First-principles data

HSE06 run on ordered IrSnSe0.5S0.5 (Pc), (2+2) SL finished: formation energy = -0.5 eV/atom